Calculated properties

Compound & Space group & Theory & Result \\
\hline
PtSbTe & No. 31 & r²SCAN+SOC & formation enthalpy -0.4 eV/atom \\
LuCoSi & No. 129 & HISS & computed band gap 0.0 eV \\